Simulation summary

RPBE on r²SCAN geometries run on RuAl (space group Pm-3m), Rh migration by the vacancy mechanism, on Al's site, paired with a vacancy of Al (remark: not checked against measurements; a lower, disordered structure isn't counted; an upper bound; activation energies built on it missed their lab check) finished: migration barrier (in all three dimensions) = 3.40 eV, top of the highest hop in which the guest moves (above the lowest guest-vacancy pair) = 1.50 eV